Calculated properties

Within r2SCAN on r2SCAN+rVV10 geometries, a Cl atom (bonded to Si of the surface) of reacted ClF3 (split into Cl (on Si) and 3 × F (on Si)) on Si(100)-(2×1), with one NH2 and one H on each dimer, and every NH2 on the same side of the row (coverage 0.85 per nm²) (remark: other products may be lower) is found to have a ground-state Bader charge of Cl of -0.76 e, a q$_{Bader}$(Cl) with the core hole (hole charge included) of 0.01 e and an increase in the adsorbate's Bader electron population with the core hole (an overestimate of the charge transfer) of 0.22. the aqueous conversion of [In(C6H4O2)2(H2O)2]⁻ (octahedral, singlet, ligand bound by 4 phenolic O) to [In(C6H4O2)(C6H5O2)(OH)(H2O)2]⁻ (octahedral, singlet, ligand bound by 3 phenolic O, protonated at phenolic O) (balanced by liquid water; ligand, in any protonation state: catecholate) was studied in PBE0-D3(BJ)/SMD//B3LYP-D4 with no outer waters (remark: not checked against measurements), where its standard free energy change ΔG° at 25 °C equals 22.1 kJ mol⁻¹. a substrate-free HfO$_2$ film 6 cation layers thick, cut parallel to the (100) plane of the monoclinic P21/c crystal (adsorbate density 1 HCl/27 Å² on each face) was studied in r2SCAN+rVV10 (remark: not checked against measurements), where its mean cation Bader charge Q$_B$ in cation layer 1 from the surface, averaged over the upper and lower faces equals 2.60 e, its mean cation Bader charge Q$_B$ in cation layer 2 from the surface, averaged over the upper and lower faces equals 2.65 e and its mean cation Bader charge Q$_B$ in cation layer 3 from the surface, averaged over the upper and lower faces equals 2.65 e. gaseous Ta(NtBu)Cl (name: (tert-butylimido)chlorotantalum) was studied in ωB97X-D3(BJ), where its ZPE equals 3.488 eV. an isolated neutral Zn–Br atom pair (lowest-energy spin-unrestricted solution found) was studied in scalar-relativistic r2SCAN, where its ⟨S²⟩(R = 0.25 Å) equals 0.76, its ⟨S²⟩(R = 0.3 Å) equals 0.75, its ⟨S²⟩(R = 0.35 Å) equals 0.75, its ⟨S²⟩(R = 0.4 Å) equals 0.76, its ⟨S²⟩(R = 0.45 Å) equals 3.76 and its ⟨S²⟩(R = 0.5 Å) equals 0.75. a single N atom adsorbed on a suspended h-BN monolayer was studied in dielectric-dependent range-separated hybrid r2SCAN, where its q$_{max}$ (stable charge states) equals 1 e and its lower limit of the stable charge-state range equals -1 e. Within ωB97M-V//ωB97X-D3(BJ), CoOBr$_2$⁻(g) → CoOBr(g) + Br⁻(g) (remark: not checked against measurements; the double hybrid and the other functionals disagree) is found to have a dissociation energy at 0 K of 2.53 eV. A vacancy of C next to a vacancy of C in 4H-SiC (P63mc) (on the hexagonal site of C and the quasi-cubic site of C, net spin 1 μB at charge +3 and 0 μB at charge +2) was studied in DD-r2SCAN (remark: the pair isn't bound at some charges; one vibration describes it poorly; such barriers missed their lab check, and real ones can be far lower), where its hole capture barrier E$_b$ (classical, CCD, initial charge state q = +2) equals 0.00 eV and its Marcus hole-capture barrier, q = +2 equals 0.00 eV. Si on Ga's site next to a vacancy of Zn in InGaZnO4 (P2/m) (Ga and Zn ordered in rows, charge -1, C1 symmetry, local vibrational mode: the 2nd highest of 4, mainly a stretch of O-Si) was studied in r2SCAN meta-GGA (remark: its lab check passed, but had no case like this), where its isotopic shift Δν in the harmonic approximation (³⁰Si relative to ²⁸Si at the Si atom of the defect) equals -10.1 cm^-1 and its ¹⁶O → ¹⁸O isotope shift of the harmonic frequency for an O atom 1.65 Å from the defect Si atom equals -24.3 cm^-1. gaseous SnOBr (name: bromooxotin) was studied in binary-encounter-Bethe (BEB) theory on Hartree-Fock orbitals with an ωB97M-V threshold (remark: not checked against measurements), where its electron-impact TICS at 100 eV equals 8.42 Å², its electron-impact TICS at 200 eV equals 6.44 Å², its electron-impact TICS at 500 eV equals 3.68 Å² and its electron-impact TICS at 1000 eV equals 2.20 Å². an isolated neutral B–S atom pair (lowest-lying state found, taken as positive with the positive pole at S) was studied in scalar-relativistic r2SCAN, where its permanent dipole moment (PDM) at R = 0.3 Å equals -2.74 D, its permanent dipole moment (PDM) at R = 0.35 Å equals -2.42 D, its permanent dipole moment (PDM) at R = 0.4 Å equals -2.17 D, its permanent dipole moment (PDM) at R = 0.45 Å equals -1.93 D, its permanent dipole moment (PDM) at R = 0.5 Å equals -1.71 D and its permanent dipole moment (PDM) at R = 0.6 Å equals -1.36 D. substitutional Ge at the Si site 1.4 Å below the Si-terminated (011) surface of MnP-type RhSi (axes chosen so that b < a < c) was studied in BEEF-vdW on rescaled rev-vdW-DF2 geometries (remark: the same calculation in rev-vdW-DF2 missed its lab check on pure metals), where its substitutional energy of Ge at the Si site (μ_Ge and μ_Si from the pure solids) equals 0.62 eV and its impurity segregation energy, E(this site) − E(same site type 4.2 Å deep) equals -0.04 eV. Within LAK on r2SCAN geometries, a Ga atom (neighbours O at 1.84, 1.85 and 1.87 Å; nearest metal Ga at 2.59 Å; 1.94 Å from the defect) with the most spin in its sphere at an O vacancy holding one H (charge 0; as H on metal; the missing O was bonded to 2 Ga and 1 Zn; nearest metals Ga at 1.6 Å, Ga at 1.9 Å, Zn at 2.2 Å, Ga at 3.2 Å and Ga at 3.3 Å) in amorphous indium gallium zinc oxide with an atomic ratio of In:Ga:Zn = 1:3:2 (remark: a learned potential made the glass; this form is never the stable one in HSE06) is found to have a s-like net spin within the atom's PAW radius of 0.118 electrons, a p-projected spin density integrated over the atomic PAW sphere of 0.120 electrons and a d-projected spin population within the atomic PAW sphere of 0.007 electrons. Ti-substituted Pca2₁ HfO$_2$, 6.25% of cation sites (coherently strained (001) film, +2% biaxial, disorder represented by one Hf$_{30}$Ti$_2$O$_{64}$ quasirandom cell, single ferroelectric domain, 1-axis long, 3-axis parallel to the fluorite-referenced polarization) was studied in DFT (PBEsol) (remark: not checked against measurements), where its e$_{33}$ equals -2.13 C/m2, its e$_{31}$ equals -3.61 C/m2, its e$_{32}$ equals -2.11 C/m2, its e$_{15}$ equals -0.73 C/m2 and its e$_{24}$ equals 0.48 C/m2. Within RPBE//rev-vdW-DF2, the conversion of the SiI$_3$OC(CH$_3$)(CHC(CH$_3$)(O)) adsorbate to acetylacetonate and SiI$_3$ adspecies at the Si-terminated (011) face of IrSi (Miller indices for a unit cell with b < a < c) (acac: acetylacetonate) (remark: not checked against measurements; a lower, chelated state may have been missed) is found to have a surface reaction energy ΔE, each adsorbate in its own cell of -0.73 eV. Within PBEsol ΔSCF on r2SCAN geometries, an O atom (bonded to 2 Al at 1.75 to 1.83 Å and 1 Mo at 2.17 Å; bonded to the added Mo; 3.7 Å into the amorphous Al2O3 from the electrode's outer plane) at Mo on Al's site (1.9 Å into the amorphous Al2O3 from the electrode's outer plane) in a stack of amorphous Al$_2$O$_3$ sandwiched between Mo(110) electrodes with 6.2 additional O atoms/nm² (remark: atoms' shifts narrowly missed their lab check; one small model of the interface; the stack has a lower, rebuilt form; includes a wider rearrangement of the stack; the shift's zero is unsure by a few tenths of an eV) is found to have an E$_B$(O 1s) − ⟨E$_B$⟩(O 1s in defect-free amorphous Al$_2$O$_3$, 3–5.5 Å from the metal) of -1.15 eV, an initial-state term of ΔE$_B$(O 1s) relative to the mean E$_B$ at 3–5.5 Å from the metal in defect-free amorphous Al$_2$O$_3$ of -0.56 eV and a screening part of the O 1s XPS chemical shift, measured from the mean line position 3–5.5 Å away from the metal in amorphous Al$_2$O$_3$ with the defect absent of -0.59 eV. Within optB88-vdW//rev-vdW-DF2, CH$_3$/Ir(211) (remark: the same calculation in rev-vdW-DF2 missed its lab check on binding energies) is found to have a ΔG of adsorption at 200 °C and a pressure of 10 Pa, harmonic adsorbate model of -1.38 eV, a ΔG of adsorption at 300 °C and a pressure of 10 Pa, harmonic adsorbate model of -1.14 eV and a ΔG of adsorption at 400 °C and a pressure of 10 Pa, harmonic adsorbate model of -0.90 eV. Within PBE0-D3(BJ)//ωB97X-D3(BJ), gaseous GeH3(OSiMe3) (name: (trimethylsiloxy)germane) (remark: not checked against measurements) is found to have an IE_v of 9.57 eV and an adiabatic ionization potential of 8.90 eV. Within ωB97M-V//r2SCAN+rVV10, the etch step (*O)3Si(OH) + H2O(g) + H2O(g) → (*O)2Si(OH)2 + *OH + H2O(g) (H2O breaking the Si-O back bond, with a second H2O as the proton's relay) on α-cristobalite SiO2(101) with 4.9 single silanols per nm² (1.63 nm² cell) (remark: r2SCAN+rVV10 missed its lab check on barriers; a better way to the gas may need less; a higher saddle may lie on the way) is found to have an effective barrier including desorption, defined as the largest rise from any state to a later state of 1.79 eV. Within ωB97M-V//r2SCAN+rVV10, the etch reaction CoCl2(s) + 2 pyridine(g) → CoCl2(py)2(g) (py = pyridine) of CoCl$_2$ in its bulk form (R-3m) (remark: only r2SCAN+rVV10 has a lab check's verdict) is found to have an overall energy of reaction per atom etched of -0.20 eV. Within transition-state theory on r2SCAN+rVV10, the reaction La-O + H2O → La-OH + H-O of one molecule with one La-O bond in glassy La$_2$Si$_2$O$_7$ (for cleavage of one 2.16 Å bond selected for a low transition-state energy, where the attacked La has 6 O neighbors and the departing O has 3 La neighbors, with angles of 127° and 138° to the bond at that O) (remark: not checked against measurements; a learned potential made the glass; other bonds change too; the attacked bond doesn't fully break; a higher saddle may lie on the way; no tunnelling or back reaction) is found to have a log₁₀(k$_0$/s⁻¹) at 25 °C, with the zero-point term absorbed into the prefactor k$_0$ of 14.9, a log₁₀(k$_0$/s⁻¹) at 400 °C, with the zero-point term absorbed into the prefactor k$_0$ of 14.0 and a log₁₀(k$_0$/s⁻¹) at 900 °C, with the zero-point term absorbed into the prefactor k$_0$ of 13.8. the [Ti(C$_3$H$_6$NO$_3$)(OH)$_3$(H$_2$O)] species in an aqueous medium (distorted octahedral, singlet, ligand bound by 1 amine N and 1 carboxyl O, protonated at alcohol O; ligand, in any protonation state: L-serinate) was studied in B3LYP-D4/C-PCM with no outer waters, where its highest harmonic vibrational frequency equals 3816 cm^-1. Within PBE0-D3(BJ) on r2SCAN+rVV10 geometries, the reaction Hf-N + HF → Hf-F + H-N of one molecule with one Hf-N bond in glassy Hf$_2$Si$_2$O$_5$N$_2$ (for one representative 2.21 Å Hf–N bond, attacked Hf coordinated by 5 O and 1 N, leaving N by 1 Si and 3 Hf, at 99°, 104° and 120° to the breaking bond) (remark: a learned potential made the glass) is found to have a computed HOMO–LUMO gap at Γ of the initial molecule-free cell of 5.32 eV. gaseous Ag(NEt2) was studied in PBE0-D3(BJ), where its Ag-L bond length (L bound through N) equals 2.076 Å, its intrinsic atomic orbital partial charge on the central silver equals 0.44 e and its QTAIM charge on the central Ag equals 0.39 e. the reaction BBB* → B2* + B* on Al/Co-terminated CoAl(110) was studied in optB88-vdW//rev-vdW-DF2 (remark: not checked against measurements; the surface itself rearranges), where its surface reaction energy ΔE, each adsorbate in its own cell equals 0.63 eV. a Ge dangling bond (backed by two Ge and one O) near the interface of Al2O3 on Ge(001) (0.9 Å into the Ge from interface 1, the upper (001) face of Ge against Al2O3, total charge 0, reaction: Ge• + H2 → Ge-H + H) was studied in r2SCAN+rVV10 (remark: one path at one site in one model; the released atom ends up bonded, not free; not checked against measurements), where its forward barrier height equals 0.65 eV. Within DFT-LDA, polar orthorhombic ZrO$_2$ doped with 12.5% Ce (cation-site basis), dopant-ordered by filling adjacent cation planes perpendicular to the Pca2_1 c axis in turn (mechanically free Zr$_{28}$Ce$_4$O$_{64}$ cell, single-domain switching by way of Pbcm, oxygen traversing the cation layers) (remark: not checked against measurements) is found to have an energy barrier to polarisation reversal, ΔE$_b$ of 133.1 meV per formula unit, an energy offset of the reversed-polarization state from the starting state, without dopant migration of -0.2 meV per formula unit and a P$_s$ along c (ΔP/2) of 72.3 μC/cm2. Within r2SCAN+rVV10, Mo:ZrO$_2$, tetragonal P42/nmc, 6.25% cation-site substitution with 3.12% cation-site vacancies as charge compensation (fully relaxed, single Zr$_{29}$Mo$_2$O$_{64}$ SQS) is found to have a CN_eff(Mo) of 4.5, a d$_{mean}$(Mo), bond length of 1.835 Å, a CN_eff(Zr) of 6.6, a d$_{mean}$(Zr), bond length of 2.145 Å, a CN_eff(O) of 3.0 and a d$_{mean}$(O), bond length of 2.107 Å. a free-standing (110) film of 3 cation layers cut from rock salt (Fm-3m) GaN (bare) was studied in r2SCAN+rVV10 (remark: this method missed its lab check), where its percent change in the distance between cation planes 1 and 2 with respect to the bulk (counting inward from each surface and averaging the two) equals -3.0 %. Within ωB97M-V//ωB97X-D3(BJ), the gas-phase dissociation ZnH(NEt2)⁻ → ZnH⁻ + NEt2 (remark: not checked against measurements; the ion is at best metastable) is found to have a dissociation energy at 0 K of 1.84 eV. Within optB88-vdW//rev-vdW-DF2, the surface reaction CH$_3$C(C)CH$_2$(ads) + O(ads) → CH$_3$C(C)CH(ads) + OH(ads) on W(110) (remark: not checked against measurements) is found to have a surface reaction energy ΔE, each adsorbate in its own cell of 0.78 eV. Within HSE06 hybrid DFT, a La atom occupying a Ga lattice site in CuAu-ordered AlGaAs$_2$ (ordered phase of the alloy) (remark: this charge state isn't settled) is found to have a shortest La–As separation, defect charge 0 of 2.82 Å and a distance of the La atom from the lattice site, charge 0 of 0.10 Å.